{"compound": "Zr₅NbC₆(0 1 0) surface", "space_group": "C2/m", "system": "d_slab = 9.8 Å", "method": "r2SCAN", "average nearest-neighbor distance ⟨d_NN⟩ [Å]": 2.191, "z_max − z_min of the slab's atomic positions [Å]": 7.992, "shortest interatomic distance [Å]": 2.092}